First-principles data

| Formula | Space group | Method | Formation energy from the elements [eV/atom] |
|---|---|---|---|
| Ge1 Pd1 Te1 | F-43m | r²SCAN | -0.16 |
| N12 Pa6 U1 | R-3 | r²SCAN | -1.95 |
| Li3BiBr6 | C2 | r2SCAN+rVV10 | -1.36 |
| Ga1 In5 Mg8 | I-4 | r²SCAN | -0.04 |
| Hf4 Ni3 Pd1 | Pmm2 | r²SCAN | -0.53 |
| Cl6 Fr2 In1 Na1 | Fm-3m | r2SCAN+rVV10 | -2.02 |
| Cs1 Ge1 O2 Rb1 S1 | C2/m | r²SCAN | -1.64 |
| VCuAl | P4/nmm | r²SCAN | -0.22 |
| K3 Np1 S6 Sr2 | C2/m | r2SCAN+rVV10 | -1.88 |
| I3 K2 Na1 | Immm | r2SCAN+rVV10 | -1.60 |
| Al3 Mg1 Ru2 | P4/mmm | r²SCAN | -0.57 |
| Al2 Hf1 Zr1 | P4/mmm | r²SCAN | -0.43 |